Simulation summary

Compound & Symmetry & Case & Theory & Result \\
\hline
Sc2In2N3F3 & C2 & - & PET-MAD-S 1.6+D3(BJ) (machine-learned potential) & formation energy -2.03 eV per atom \\
RuNiPtIn & F-43m & - & WC & computed band-gap energy 0.00 eV \\
tetragonal YC2 & - & +2% uniaxial strain along [110] & PBEsol & density of electronic states g(E) within roughly 0.2 eV on either side of the Fermi level 0.249 states/eV per atom; average electron speed at the Fermi level 9.422 10⁵ m/s; strain energy per atom 2.769 meV/atom; axial stress under uniaxial loading (tensile positive) 4.090 GPa \\
Al6GaP4As3 & R3m & +1.6% biaxial strain in the (0001) plane & r²SCAN+D3(BJ) & electron effective mass 0.35 m_0 \\
RhCu2Al4 & C2/m & - & PBEsol & density of electronic states g(E) within roughly 0.2 eV on either side of the Fermi level 0.350 states/eV per atom \\
MgHg3SeTe3 & R3m & - & PET-MAD-S 1.6+D3(BJ) (machine-learned potential) & modulus of rigidity (Hill average) 11.90 GPa; Hill-averaged Young's modulus 32.68 GPa; second-order elastic constant C11 63.14 GPa; second-order elastic constant C12 35.08 GPa; second-order elastic constant C13 29.45 GPa; second-order elastic constant C33 70.85 GPa \\
MoCu2B4 & Immm & - & PET-OMat-S (machine-learned potential) & volume per atom 9.0 Å3/atom \\
CoAg3Cu4 & P2/m & - & PBEsol & formation energy 0.21 eV per atom \\